formula & theory & remark & activation energy from the adsorbed reactant [eV] & transition-state energy relative to the gas-phase reactant [eV] \\
\hline
*CH$_{3}$CH$_{2}$CH$_{3}$ → *CH$_{3}$CH$_{2}$CH$_{2}$ + *H over Co(0001) & r2SCAN+rVV10//rev-vdW-DF2 & the same calculation in rev-vdW-DF2 missed its lab check & 0.94 & 0.51 \\